Simulation summary

* CoFe3N4 [P-43m], double counting: following, bands: r2scan, kelvin: 600: r²SCAN+DMFT at 600 K, paramagnetic gap in the paramagnetic DMFT spectral function 0.0 eV, ratio of the DMFT effective mass to the band mass 1.49, DMFT Sommerfeld coefficient Cel/T per formula unit 13.1 mJ/(mol K²), DMFT local moment m_loc on long timescales 0.36 Bohr magnetons, DMFT local moment μ_loc (instantaneous) 1.83 Bohr magnetons
* C4CoTi4 [P4/nmm], double counting: fixed, bands: pbesol, kelvin: 600: PBEsol+DMFT at 600 K with a fixed double counting, paramagnetic gap in the paramagnetic DMFT spectral function 0.0 eV, ratio of the DMFT effective mass to the band mass 2.93, DMFT Sommerfeld coefficient Cel/T per formula unit 49.0 mJ/(mol K²), max. long-lived local moment mz (DMFT, PM phase) 0.88 Bohr magnetons, max. local √⟨m_z²⟩ (DMFT) 1.60 Bohr magnetons
* HfNb6Se16Ti2W [P-6m2], double counting: fixed, bands: pbesol, kelvin: 600: PBEsol+DMFT at 600 K with a fixed double counting, paramagnetic gap in the paramagnetic DMFT spectral function 0.0 eV, ratio of the DMFT effective mass to the band mass 1.95, DMFT Sommerfeld coefficient Cel/T per formula unit 39.4 mJ/(mol K²), max. long-lived local moment mz (DMFT, PM phase) 0.75 Bohr magnetons, max. local √⟨m_z²⟩ (DMFT) 1.70 Bohr magnetons
* LaCoGe [P4/nmm], double counting: fixed, bands: pbesol, kelvin: 600: PBEsol+DMFT at 600 K with a fixed double counting, paramagnetic gap in the paramagnetic DMFT spectral function 0.0 eV, ratio of the DMFT effective mass to the band mass 2.10, DMFT Sommerfeld coefficient Cel/T per formula unit 20.4 mJ/(mol K²), max. long-lived local moment mz (DMFT, PM phase) 0.60 Bohr magnetons, max. local √⟨m_z²⟩ (DMFT) 1.53 Bohr magnetons
* Co2PdAuGe2 [Amm2], double counting: fixed, bands: r2scan, kelvin: 600: r²SCAN+DMFT at 600 K with a fixed double counting, paramagnetic gap in the paramagnetic DMFT spectral function 0.0 eV, max. long-lived local moment mz (DMFT, PM phase) 0.65 Bohr magnetons, max. local √⟨m_z²⟩ (DMFT) 1.48 Bohr magnetons
* La2VCo16 [R3m]: r²SCAN+DMFT at 600 K with a fixed double counting, paramagnetic gap in the paramagnetic DMFT spectral function 0.0 eV, max. local √⟨m_z²⟩ (DMFT) 1.89 Bohr magnetons, max. long-lived local moment mz (DMFT, PM phase) 0.56 Bohr magnetons
* O4Ru2Sr [I4_1/amd], double counting: following, bands: pbesol, kelvin: 600: PBEsol+DMFT at 600 K, paramagnetic gap in the paramagnetic DMFT spectral function 0.0 eV, ratio of the DMFT effective mass to the band mass 2.16, DMFT Sommerfeld coefficient Cel/T per formula unit 23.0 mJ/(mol K²), max. long-lived local moment mz (DMFT, PM phase) 0.54 Bohr magnetons, max. local √⟨m_z²⟩ (DMFT) 1.39 Bohr magnetons
* TiNiSi-type CoMnSi, double counting: fixed, bands: pbesol, kelvin: 600: PBEsol+DMFT at 600 K with a fixed double counting, paramagnetic gap in the paramagnetic DMFT spectral function 0.0 eV, DMFT local moment m_loc on long timescales 2.95 Bohr magnetons, DMFT local moment μ_loc (instantaneous) 3.23 Bohr magnetons
* Fe4Pd [I4/mmm], double counting: fixed, bands: pbesol, kelvin: 600: PBEsol+DMFT at 600 K with a fixed double counting, paramagnetic gap in the paramagnetic DMFT spectral function 0.0 eV, max. long-lived local moment mz (DMFT, PM phase) 2.49 Bohr magnetons, max. local √⟨m_z²⟩ (DMFT) 2.74 Bohr magnetons
* Al2FeMn [I4/mmm], double counting: fixed, bands: r2scan, kelvin: 600: r²SCAN+DMFT at 600 K with a fixed double counting, paramagnetic gap in the paramagnetic DMFT spectral function 0.0 eV, max. long-lived local moment mz (DMFT, PM phase) 1.91 Bohr magnetons, max. local √⟨m_z²⟩ (DMFT) 2.45 Bohr magnetons
* Li2MgSb2Te3Ti3 [R3m]: r²SCAN+DMFT at 600 K with a fixed double counting, paramagnetic gap in the paramagnetic DMFT spectral function 0.0 eV, max. local √⟨m_z²⟩ (DMFT) 1.78 Bohr magnetons, max. long-lived local moment mz (DMFT, PM phase) 0.94 Bohr magnetons
* Fe2Pt3Si [C2/m], double counting: fixed, bands: r2scan, kelvin: 600: r²SCAN+DMFT at 600 K with a fixed double counting, paramagnetic gap in the paramagnetic DMFT spectral function 0.0 eV, max. long-lived local moment mz (DMFT, PM phase) 2.53 Bohr magnetons, max. local √⟨m_z²⟩ (DMFT) 2.75 Bohr magnetons
* Ni9Ge [Cmmm], double counting: fixed, bands: pbesol, kelvin: 600: PBEsol+DMFT at 600 K with a fixed double counting, paramagnetic gap in the paramagnetic DMFT spectral function 0.0 eV, ratio of the DMFT effective mass to the band mass 1.87, DMFT Sommerfeld coefficient Cel/T per formula unit 94.8 mJ/(mol K²), max. long-lived local moment mz (DMFT, PM phase) 0.30 Bohr magnetons, max. local √⟨m_z²⟩ (DMFT) 1.04 Bohr magnetons
* PbPd9 [Cmmm], u: 4.5, double counting: fixed, bands: r2scan, kelvin: 600: r²SCAN+DMFT at 600 K with U = 4.5 eV and a fixed double counting, paramagnetic gap in the paramagnetic DMFT spectral function 0.0 eV, ratio of the DMFT effective mass to the band mass 1.20, max. long-lived local moment mz (DMFT, PM phase) 0.10 Bohr magnetons, max. local √⟨m_z²⟩ (DMFT) 0.68 Bohr magnetons
* Mn2Ti [P6_3/mmc], double counting: fixed, kelvin: 600: PBEsol+DMFT at 600 K with a fixed double counting, paramagnetic gap in the paramagnetic DMFT spectral function 0.0 eV, ratio of the DMFT effective mass to the band mass 2.00, DMFT Sommerfeld coefficient Cel/T per formula unit 25.6 mJ/(mol K²), DMFT local moment m_loc on long timescales 1.00 Bohr magnetons, DMFT local moment μ_loc (instantaneous) 2.33 Bohr magnetons
* CMn2Nb3 [P4_132], double counting: fixed, bands: r2scan, kelvin: 600: r²SCAN+DMFT at 600 K with a fixed double counting, paramagnetic gap in the paramagnetic DMFT spectral function 0.0 eV, DMFT local moment m_loc on long timescales 2.15 Bohr magnetons, DMFT local moment μ_loc (instantaneous) 2.89 Bohr magnetons
* Mn3Te4 [Cmmm], double counting: fixed, bands: pbesol, kelvin: 600: PBEsol+DMFT at 600 K with a fixed double counting, paramagnetic gap in the paramagnetic DMFT spectral function 0.0 eV, max. long-lived local moment mz (DMFT, PM phase) 4.10 Bohr magnetons, max. local √⟨m_z²⟩ (DMFT) 4.18 Bohr magnetons
* Al6CoFe3 [P4/mmm], double counting: fixed, bands: pbesol, kelvin: 600: PBEsol+DMFT at 600 K with a fixed double counting, paramagnetic gap in the paramagnetic DMFT spectral function 0.0 eV, ratio of the DMFT effective mass to the band mass 1.83, DMFT Sommerfeld coefficient Cel/T per formula unit 41.7 mJ/(mol K²), max. long-lived local moment mz (DMFT, PM phase) 0.93 Bohr magnetons, max. local √⟨m_z²⟩ (DMFT) 1.86 Bohr magnetons
* FePtSi2 [P2_1/m], j: 0.4, double counting: fixed, bands: pbesol, kelvin: 600: PBEsol+DMFT at 600 K with J = 0.4 eV and a fixed double counting, paramagnetic gap in the paramagnetic DMFT spectral function 0.0 eV, ratio of the DMFT effective mass to the band mass 1.80, DMFT Sommerfeld coefficient Cel/T per formula unit 18.9 mJ/(mol K²), max. long-lived local moment mz (DMFT, PM phase) 0.40 Bohr magnetons, max. local √⟨m_z²⟩ (DMFT) 1.57 Bohr magnetons
* Al2FePd [Fm-3m], double counting: fixed, bands: pbesol, kelvin: 600: PBEsol+DMFT at 600 K with a fixed double counting, paramagnetic gap in the paramagnetic DMFT spectral function 0.0 eV, ratio of the DMFT effective mass to the band mass 1.96, DMFT Sommerfeld coefficient Cel/T per formula unit 10.0 mJ/(mol K²), max. long-lived local moment mz (DMFT, PM phase) 0.59 Bohr magnetons, max. local √⟨m_z²⟩ (DMFT) 1.70 Bohr magnetons
* As3Fe4In4O20PTh8 [P4mm], double counting: following, bands: r2scan, kelvin: 600: r²SCAN+DMFT at 600 K, paramagnetic gap in the paramagnetic DMFT spectral function 0.0 eV, DMFT local moment m_loc on long timescales 2.00 Bohr magnetons, DMFT local moment μ_loc (instantaneous) 2.55 Bohr magnetons
* AgCuO2 [C2/m], double counting: following, bands: r2scan, kelvin: 600: r²SCAN+DMFT at 600 K, paramagnetic gap in the paramagnetic DMFT spectral function 0.0 eV
* CoFe3Li2Nb2P4 [P-42m], double counting: fixed, bands: r2scan, kelvin: 600: r²SCAN+DMFT at 600 K with a fixed double counting, paramagnetic gap in the paramagnetic DMFT spectral function 0.0 eV, max. long-lived local moment mz (DMFT, PM phase) 0.99 Bohr magnetons, max. local √⟨m_z²⟩ (DMFT) 1.88 Bohr magnetons
* Mg6Co5Zn [Imma], double counting: fixed, bands: pbesol, kelvin: 600: PBEsol+DMFT at 600 K with a fixed double counting, paramagnetic gap in the paramagnetic DMFT spectral function 0.0 eV, ratio of the DMFT effective mass to the band mass 1.64, DMFT Sommerfeld coefficient Cel/T per formula unit 48.5 mJ/(mol K²), max. long-lived local moment mz (DMFT, PM phase) 0.56 Bohr magnetons, max. local √⟨m_z²⟩ (DMFT) 1.47 Bohr magnetons
* CoPd2Se2 [Ibam], double counting: fixed, bands: pbesol, kelvin: 600: PBEsol+DMFT at 600 K with a fixed double counting, paramagnetic gap in the paramagnetic DMFT spectral function 0.0 eV, ratio of the DMFT effective mass to the band mass 1.33, DMFT Sommerfeld coefficient Cel/T per formula unit 10.3 mJ/(mol K²), max. long-lived local moment mz (DMFT, PM phase) 0.26 Bohr magnetons, max. local √⟨m_z²⟩ (DMFT) 1.49 Bohr magnetons
* C3Cr2Mn3Ti3 [P4/mmm], double counting: fixed, bands: r2scan, kelvin: 600: r²SCAN+DMFT at 600 K with a fixed double counting, paramagnetic gap in the paramagnetic DMFT spectral function 0.0 eV, ratio of the DMFT effective mass to the band mass 1.37, DMFT Sommerfeld coefficient Cel/T per formula unit 22.8 mJ/(mol K²), max. long-lived local moment mz (DMFT, PM phase) 0.46 Bohr magnetons, max. local √⟨m_z²⟩ (DMFT) 2.00 Bohr magnetons
* AlC2Mn3 [P6_3/mmc], double counting: fixed, bands: r2scan, kelvin: 600: r²SCAN+DMFT at 600 K with a fixed double counting, paramagnetic gap in the paramagnetic DMFT spectral function 0.0 eV, max. long-lived local moment mz (DMFT, PM phase) 1.69 Bohr magnetons, max. local √⟨m_z²⟩ (DMFT) 2.44 Bohr magnetons
* BaFe2Ge2 [I4/mmm], double counting: fixed, bands: r2scan, kelvin: 600: r²SCAN+DMFT at 600 K with a fixed double counting, paramagnetic gap in the paramagnetic DMFT spectral function 0.0 eV, max. long-lived local moment mz (DMFT, PM phase) 1.19 Bohr magnetons, max. local √⟨m_z²⟩ (DMFT) 2.09 Bohr magnetons
* Pd3B [Pnma]: r²SCAN+DMFT at 600 K with a fixed double counting, paramagnetic gap in the paramagnetic DMFT spectral function 0.0 eV, ratio of the DMFT effective mass to the band mass 1.03 [lab value: band gap 0 eV (metallic, no gap)]
* YFe2SiC [Cmcm], double counting: fixed, bands: pbesol, kelvin: 600: PBEsol+DMFT at 600 K with a fixed double counting, paramagnetic gap in the paramagnetic DMFT spectral function 0.0 eV, ratio of the DMFT effective mass to the band mass 1.90, DMFT Sommerfeld coefficient Cel/T per formula unit 36.2 mJ/(mol K²), max. long-lived local moment mz (DMFT, PM phase) 0.70 Bohr magnetons, max. local √⟨m_z²⟩ (DMFT) 1.84 Bohr magnetons [lab value: YFe2SiC (Cmcm): band gap 0 eV (a metal, no gap)]
* Fe2Rh [I4/mmm], double counting: fixed, bands: r2scan, kelvin: 600: r²SCAN+DMFT at 600 K with a fixed double counting, paramagnetic gap in the paramagnetic DMFT spectral function 0.0 eV, max. long-lived local moment mz (DMFT, PM phase) 2.41 Bohr magnetons, max. local √⟨m_z²⟩ (DMFT) 2.70 Bohr magnetons
* Al5C6Cr8GeTh2Y2 [Amm2], double counting: fixed, bands: pbesol, kelvin: 600: PBEsol+DMFT at 600 K with a fixed double counting, paramagnetic gap in the paramagnetic DMFT spectral function 0.0 eV, ratio of the DMFT effective mass to the band mass 1.70, DMFT Sommerfeld coefficient Cel/T per formula unit 86.5 mJ/(mol K²), max. long-lived local moment mz (DMFT, PM phase) 0.77 Bohr magnetons, max. local √⟨m_z²⟩ (DMFT) 2.14 Bohr magnetons